Ga3YN4 (Amm2) | PBE (remark: doubtful: it includes the strain energy of another functional's geometry) | E_form: -0.59 eV atom⁻¹
Ga4Sb3As (P-43m) | PET-OMAD-S (machine-learned potential) | E_form: -0.16 eV atom⁻¹
Pt4GeSi3 (Pm) | PBEsol | E_form: -0.68 eV atom⁻¹
SnZnSeTe (P4/mmm) | PBE | E_form: -0.28 eV atom⁻¹
Zn4Te3Se (P-43m) | LDA | E_form: -0.47 eV atom⁻¹
MoReP2 (P-3m1) | SCAN | E_form: -0.30 eV atom⁻¹
LuMn4Al8 (I4/mmm) | PBE | E_form: -0.34 eV atom⁻¹
Hf3Si2 (P6_3/mmc) | PBE | E_form: -0.13 eV atom⁻¹
beta-Sb2Te3 | PET-OMat-S (machine-learned potential) (remark: doubtful: it includes the strain energy of another functional's geometry) | E_form: -0.05 eV atom⁻¹ [lab value: Sb2Te3 (rhombohedral, R-3m): formation enthalpy -56.5 kJ/mol, or -0.117 eV/atom (298 K)]
Ga2AsSb (P3m1) | PBEsol | E_form: -0.17 eV atom⁻¹
3R-LaCuO2 | PBEsol | E_form: -2.42 eV atom⁻¹
Hf8C5 (R-3m) | PBE | E_form: -0.83 eV atom⁻¹
BeZn3S3Se (R3m) | PBE (remark: doubtful: it includes the strain energy of another functional's geometry) | E_form: -0.79 eV atom⁻¹
Cu2MgHfS4 (P-3m1) | MACE-MPA-0 (machine-learned potential) | E_form: -0.79 eV atom⁻¹
Pt2Co2GeSi3 (Pm) | optB86b-vdW (remark: doubtful: it includes the strain energy of another functional's geometry) | E_form: -0.56 eV atom⁻¹
FeNbO4 (I-4m2) | PBE (remark: not the ground state) | E_form: -2.02 eV atom⁻¹
CoPd3Si4 (Pm) | PBEsol | E_form: -0.63 eV atom⁻¹
Mg4SeTe3 (P-4m2) | PBEsol | E_form: -0.91 eV atom⁻¹
Au4In7Bi (Amm2) | PBE | E_form: -0.22 eV atom⁻¹
GaTe (R3m) | PET-OMat-S (machine-learned potential) (remark: doubtful: it includes the strain energy of another functional's geometry) | E_form: -0.36 eV atom⁻¹ [lab value: GaTe (C2/m): formation enthalpy -78 kJ/mol (298 K, calorimetry)]
CaCoNiBi2 (I-4m2) | MACE-MPA-0 (machine-learned potential) (remark: doubtful: it relaxed to a cell whose proportions differ from the given one's by over 8%) | E_form: -0.06 eV atom⁻¹
SnCdO2 (P21/m) | r2SCAN+rVV10 | E_form: -1.28 eV atom⁻¹
NiZnInSn (P3m1) | PBE | E_form: -0.11 eV atom⁻¹
Pb3SiGe4 (P-43m) | r2SCAN+SOC | E_form: 0.23 eV atom⁻¹